DFT results

crystal, symmetry, case, method, calculated largest gap near EF [eV], calculated energy gap between occupied and unoccupied states [eV]
GaBP₂, No. 115, "substitutional cadmium impurity at the gallium site, Cd doping level: 12.5%", r2SCAN, 0.422, 0.000